Calculated properties

WC gives a neutral Ti vacancy defect (site 4 of 4) in orthorhombic Ti₆CN₅ (Cmmm) (24-atom cell) a mean density of states in a window of roughly ±0.4 eV centred on EF of 0.300 states/eV per atom.
PBE+D3(BJ) gives Sb on the Se site in hexagonal WTaS₂Se₂ (P-6m2) (1 in 8) (remark: doubtful) a mean density of states in a window of roughly ±0.4 eV centred on EF of 0.493 states/eV per atom.
DFT-PBE predicts that a neutral In vacancy defect (8-fold site) in rhombohedral BiIn₅ (R-3m) (24-atom cell) has a mean density of states in a window of roughly ±0.4 eV centred on EF of 0.466 states/eV per atom.
PBE+D3(BJ) predicts that monoclinic ordered P₂S₁.₅Se₁.₅ (Cm) has a mean density of states in a window of roughly ±0.4 eV centred on EF of 0.118 states/eV per atom.
GFN1-xTB (tight binding) gives monoclinic CSi₃ (Cm) a mean density of states in a window of roughly ±0.4 eV centred on EF of 0.112 states/eV per atom.
DFT-PBEsol gives B substituting for C (next to 5 Al) in Al4Hf2C5 (C2/m) (1 in 15) a mean density of states in a window of roughly ±0.4 eV centred on EF of 0.203 states/eV per atom.
DFT-PBE gives Pd on the Co site in tetragonal CoFe₆Mn (P4/mmm) (1 in 4) a mean density of states in a window of roughly ±0.4 eV centred on EF of 0.972 states/eV per atom, a degree of spin polarisation around EF of 16.46 %, a total spin magnetic moment of the cell of 64.79 Bohr magnetons and a maximum local spin moment of 2.426 Bohr magnetons.
DFT-PBE gives tetragonal Zn₃Mn (P4/mmm) a mean density of states in a window of roughly ±0.4 eV centred on EF of 0.450 states/eV per atom and a maximum local spin moment of 2.925 Bohr magnetons. Experiment gives Zn3Mn (α) an ordered moment of 2.5 μB (for Mn, neutron diffraction).
DFT (r2SCAN) gives rhombohedral ordered CdS₀.₇₅Se₀.₂₅ (R-3m) a mean density of states in a window of roughly ±0.4 eV centred on EF of 0.041 states/eV per atom.
DFT-PBE gives P substituting for Se (3-fold site) in Ir3Te4Se4 (P-1) (1 in 12) a mean density of states in a window of roughly ±0.4 eV centred on EF of 0.355 states/eV per atom.
DFT (LDA) predicts that ZrTi3N4 (Pm-3m) has a mean density of states in a window of roughly ±0.4 eV centred on EF of 0.429 states/eV per atom.
vdW-DF2 gives Sr on the Ba site in double perovskite IrCaBa₂O₆ (1 in 6) (remark: doubtful) a mean density of states in a window of roughly ±0.4 eV centred on EF of 0.647 states/eV per atom.